Computed values

compound; case; theory; remark; result
gaseous ReOCl; name: chlorooxorhenium; ωB97M-V//ωB97X-D3(BJ); -; electronic energy of the quintet relative to the triplet 0.43 eV
TaCp(CO)4 adsorbed on Si-terminated TaSi2(10-12); -; rev-vdW-DF2; the surface itself rearranges; "shortest bond from adsorbate Ta to surface Si 2.84 Å; shortest bond from adsorbate Ta to surface Ta 3.36 Å; shortest bond from adsorbate C to surface Si 1.97 Å; shortest bond from adsorbate C to surface Ta 2.23 Å; shortest bond from adsorbate O to surface Ta 1.99 Å; longest Ta-C bond length within the adsorbate 2.54 Å"